r2SCAN on r2SCAN+rVV10 geometries gives a surface Co atom (bonded to 9 Co, and to Cl of the adsorbate; level with the adsorbate-free surface's top heavy atom; one of 8 alike) beside reacted InCl3 (split into In (on Co) and 3 × Cl (on Co)) on clean Co(0001) (areal coverage of 1.19 per square nanometer) (remark: other products may be lower) an atoms-in-molecules (AIM) charge on Co in the ground state of 0.15 e, a QTAIM charge of Co in the presence of the core hole, including the hole's charge of 0.02 e, a ground-state local spin moment of Co of 1.87 μ_B and a Co local magnetic moment (spin part, with core hole) of 0.53 μ_B.